Na3La2PuS6 (sodium lanthanum plutonium sulfide) (space group C2/m) by r2SCAN+rVV10 => avg. Bader vol. (Na) 9.5 Å^3, avg. Bader vol. (La) 21.0 Å^3, avg. Bader vol. (Pu) 20.6 Å^3, avg. Bader vol. (S) 33.9 Å^3